Calculated properties

crystal, symmetry, method, result
Al3FeNi2, "P4/mmm, tetragonal", DFT-r2SCAN, elastic constant (C11) 244 GPa; elastic constant (C12) 133 GPa; elastic constant (C13) 106 GPa; elastic constant (C33) 243 GPa; elastic constant (C44) 133 GPa; elastic constant (C66) 143 GPa
Ta3WB4, Pm, DFT-r2SCAN, elastic constant (C44) 278 GPa; elastic constant (C55) 222 GPa; elastic constant (C66) 218 GPa; elastic constant (C15) 12.9 GPa; elastic constant (C25) -3.3 GPa; elastic constant (C35) -4.0 GPa